Calculated properties

Task: estimate the DFT (LDA) result for RbF (Fm-3m) (+2% uniaxial strain along [110], other dimensions held).
Answer: nearest-neighbor distance averaged over all atoms 2.734 Å, smallest first-neighbour distance of fluorine 2.734 Å and maximum first-shell bond length around fluorine 2.761 Å

Task: estimate the DFT-PBEsol result for In2AlN2As (Pm) (on the lattice of In2AlN2P).
Answer: nearest-neighbor distance averaged over all atoms 2.105 Å and average distance from the As site to its 4 nearest neighbors 2.467 Å

Task: estimate the DFT-PBEsol result for Ta4MnS8 (P63/mmc) (+3% shear strain between [1-100] and [11-20]) (remark: not the ground state).
Answer: nearest-neighbor distance averaged over all atoms 2.413 Å, smallest first-neighbour distance of sulfur 2.375 Å and maximum first-shell bond length around sulfur 2.486 Å

Task: estimate the DFT-PBE result for Al2GaInP4 (P-42m, No. 111) (uniaxially strained by -3.6% along [001], zero transverse strain).
Answer: nearest-neighbor distance averaged over all atoms 2.385 Å, smallest first-neighbour distance of indium 2.510 Å and maximum first-shell bond length around indium 2.510 Å

Task: estimate the DFT-PBE result for Pt3Ti3GeSi2 (P-6, No. 174) (shear strain of +2.25% between the [1-100] and [0001] directions).
Answer: nearest-neighbor distance averaged over all atoms 2.515 Å, smallest first-neighbour distance of germanium 2.506 Å and maximum first-shell bond length around germanium 2.770 Å

Task: estimate the DFT-PBEsol result for Ga4Sb3P (P-43m, No. 215) (+1% biaxial (001) strain at constant perpendicular cell length).
Answer: nearest-neighbor distance averaged over all atoms 2.517 Å, smallest first-neighbour distance of phosphorus 2.443 Å and maximum first-shell bond length around phosphorus 2.443 Å

Task: estimate the DFT (LDA) result for a free-standing 2D crystal of ReTaS4.
Answer: nearest-neighbor distance averaged over all atoms 2.384 Å, distance between the outermost atomic planes 3.176 Å, cell length a 3.155 Å, b-axis length 5.461 Å and average distance from the Ta site to its 6 nearest neighbors 2.427 Å

Q: What does DFT-PBEsol give for AlGaO3 (Cm, No. 8) (+2.25% biaxial (001) strain at constant perpendicular cell length)?
A: The nearest-neighbor distance averaged over all atoms is 1.846 Å, the smallest first-neighbour distance of aluminum is 1.790 Å and the maximum first-shell bond length around aluminum is 2.046 Å.

Task: estimate the DFT-PBE result for ZnMgO2 (Cm, No. 8) (shear strain of +4.5% between the [100] and [010] directions).
Answer: nearest-neighbor distance averaged over all atoms 1.990 Å, smallest first-neighbour distance of zinc 1.994 Å and maximum first-shell bond length around zinc 2.022 Å

Q: What does DFT (r2SCAN) give for ferroelectric orthorhombic ZrO2 (uniaxially strained by +2.4% along [100], zero transverse strain)?
A: The nearest-neighbor distance averaged over all atoms is 2.070 Å, the smallest first-neighbour distance of zirconium is 2.042 Å and the maximum first-shell bond length around zirconium is 2.354 Å.

Task: estimate the DFT-PBEsol result for GeSiO4 (Cmmm, No. 65) (uniaxially strained by +3% along [010], zero transverse strain).
Answer: nearest-neighbor distance averaged over all atoms 1.817 Å, smallest first-neighbour distance of silicon 1.807 Å and maximum first-shell bond length around silicon 1.812 Å

Q: What does DFT-PBEsol give for Y2GaN3 (I4/mmm) (on the lattice of Y2InN3)?
A: The nearest-neighbor distance averaged over all atoms is 2.242 Å and the average distance from the Ga site to its 6 nearest neighbors is 2.353 Å.

Task: estimate the rev-vdW-DF2 result for PtHfS2Te2 (Pm, No. 6) (+2% biaxial (001) strain at constant perpendicular cell length).
Answer: nearest-neighbor distance averaged over all atoms 2.561 Å, smallest first-neighbour distance of sulfur 2.496 Å and maximum first-shell bond length around sulfur 2.628 Å

Q: What does DFT-PBE give for Mo3NbN4 (C2/m, No. 12) (+1% biaxial (010) strain at constant perpendicular cell length)?
A: The nearest-neighbor distance averaged over all atoms is 2.191 Å, the smallest first-neighbour distance of molybdenum is 2.182 Å and the maximum first-shell bond length around molybdenum is 2.251 Å.

Q: What does DFT (LDA) give for a free-standing 2D crystal of NbVSe4 (in the unit cell of VNbS4)?
A: The nearest-neighbor distance averaged over all atoms is 2.461 Å, the distance between the outermost atomic planes is 3.455 Å and the average distance from the Se site to its 3 nearest neighbors is 2.489 Å.

Q: What does r2SCAN+D3(BJ) give for ReMo2TaS8 (Pmm2, No. 25) (-1.5% biaxial (010) strain at constant perpendicular cell length)?
A: The nearest-neighbor distance averaged over all atoms is 2.392 Å, the smallest first-neighbour distance of sulfur is 2.372 Å and the maximum first-shell bond length around sulfur is 2.427 Å.

Q: What does DFT-PBE give for Pb5S4Se (R-3m, No. 166) (uniaxially strained by +1.6% along [1-100], zero transverse strain)?
A: The nearest-neighbor distance averaged over all atoms is 3.023 Å, the smallest first-neighbour distance of selenium is 3.097 Å and the maximum first-shell bond length around selenium is 3.112 Å.

Q: What does DFT-PBEsol give for TiZnLa2O6 (R-3, No. 148) (-3% biaxial (0001) strain at constant perpendicular cell length)?
A: The nearest-neighbor distance averaged over all atoms is 2.007 Å, the smallest first-neighbour distance of zinc is 2.010 Å and the maximum first-shell bond length around zinc is 2.010 Å.

Q: What does DFT (r2SCAN) give for Nb2LiNaO6 (R3, No. 146) (uniaxially strained by -2.4% along [0001], zero transverse strain)?
A: The nearest-neighbor distance averaged over all atoms is 1.949 Å, the smallest first-neighbour distance of sodium is 2.253 Å and the maximum first-shell bond length around sodium is 2.474 Å.

Task: estimate the DFT-PBE result for NbTaSe5 (Cm, No. 8) (uniaxially strained by +3% along [001], zero transverse strain).
Answer: nearest-neighbor distance averaged over all atoms 2.403 Å, smallest first-neighbour distance of tantalum 2.361 Å and maximum first-shell bond length around tantalum 2.589 Å

Q: What does DFT-PBE give for ScLuO3 (Pnma, No. 62) (in the unit cell of GdScO3)?
A: The nearest-neighbor distance averaged over all atoms is 2.150 Å and the average distance from the Lu site to its 8 nearest neighbors is 2.510 Å.

Task: estimate the r2SCAN+rVV10 result for W3NbSe8 (P-6m2, No. 187) (+3% biaxial (0001) strain at constant perpendicular cell length).
Answer: nearest-neighbor distance averaged over all atoms 2.571 Å, smallest first-neighbour distance of selenium 2.562 Å and maximum first-shell bond length around selenium 2.596 Å

Task: estimate the DFT-PBEsol result for Ta2Cd2O7 (Fd-3m, No. 227) (shear strain of +2.25% between the [001] and [110] directions).
Answer: nearest-neighbor distance averaged over all atoms 2.041 Å, smallest first-neighbour distance of cadmium 2.232 Å and maximum first-shell bond length around cadmium 2.269 Å

Q: What does DFT-PBEsol give for Zr3Si3N8 (R3, No. 146) (-4.5% biaxial (0001) strain at constant perpendicular cell length)?
A: The nearest-neighbor distance averaged over all atoms is 1.792 Å, the smallest first-neighbour distance of zirconium is 1.981 Å and the maximum first-shell bond length around zirconium is 2.217 Å.

Task: estimate the DFT-PBEsol result for a sheet of GeS.
Answer: nearest-neighbor distance averaged over all atoms 2.379 Å, distance between the outermost atomic planes 2.407 Å, cell length a 3.752 Å, b-axis length 3.981 Å and average distance from the S site to its 3 nearest neighbors 2.471 Å

Q: What does DFT-PBEsol give for TiSi (Cmmm, No. 65) (+2.25% biaxial (001) strain at constant perpendicular cell length)?
A: The nearest-neighbor distance averaged over all atoms is 2.651 Å, the smallest first-neighbour distance of titanium is 2.651 Å and the maximum first-shell bond length around titanium is 2.826 Å.

Q: What does PBE+D3(BJ) give for SnZrO4 (P-3m1, No. 164) (+1.5% biaxial (0001) strain at constant perpendicular cell length)?
A: The nearest-neighbor distance averaged over all atoms is 2.134 Å, the smallest first-neighbour distance of tin is 2.140 Å and the maximum first-shell bond length around tin is 2.140 Å.

Q: What does DFT-PBE give for Sn2Cu3Ag2Pd (Pm, No. 6) (uniaxially strained by -2.4% along [100], zero transverse strain)?
A: The nearest-neighbor distance averaged over all atoms is 2.749 Å, the smallest first-neighbour distance of palladium is 2.774 Å and the maximum first-shell bond length around palladium is 2.969 Å.

Q: What does DFT-PBEsol give for IrCo (R-3m, No. 166) (in the unit cell of CoFe)?
A: The nearest-neighbor distance averaged over all atoms is 2.472 Å and the average distance from the Ir site to its 12 nearest neighbors is 2.476 Å.

Task: estimate the rVV10 result for SnGeSe2 (Pmn21, No. 31) (in the unit cell of SnGeS2).
Answer: nearest-neighbor distance averaged over all atoms 2.688 Å and average distance from the Se site to its 3 nearest neighbors 2.696 Å

Task: estimate the DFT (r2SCAN) result for WN (P63mc) (+1.5% shear strain between [0001] and [1-100]).
Answer: nearest-neighbor distance averaged over all atoms 1.998 Å, smallest first-neighbour distance of nitrogen 1.998 Å and maximum first-shell bond length around nitrogen 2.083 Å

Task: estimate the DFT-PBEsol result for TiO2 (I-42d) (on the lattice of SnO2).
Answer: nearest-neighbor distance averaged over all atoms 1.802 Å and average distance from the Ti site to its 4 nearest neighbors 1.802 Å